[r²SCAN] Zr5O2N [C2/c], interstitial Se: volume change on inserting one Se atom = 25.0 Å3, M_tot(host cell + one Se atom) − M_tot(host cell) = 0.00 μB
[r²SCAN] Gd2Si2O7 [P21/c, #14], interstitial selenium (Se_i): volume change on inserting one Se atom = 65.8 Å3, M_tot(host cell + one Se atom) − M_tot(host cell) = 0.00 μB
[r²SCAN] La5RhGa2 [Pbam, #55], interstitial selenium (Se_i): volume change on inserting one Se atom = 25.3 Å3, M_tot(host cell + one Se atom) − M_tot(host cell) = 1.39 μB
[r²SCAN] Ni5Si2 [Cccm], interstitial Se (remark: with one Si atom pushed out of its site): volume change on inserting one Se atom = 18.3 Å3
[r²SCAN] thortveitite-type Sc2Ge2O7 [C2/m, #12], interstitial selenium (Se_i): volume change on inserting one Se atom = 10.9 Å3, M_tot(host cell + one Se atom) − M_tot(host cell) = 0.00 μB
[r²SCAN] Zr3RuO [Cmcm], interstitial Se (remark: with one O atom pushed out of its site): volume change on inserting one Se atom = 27.1 Å3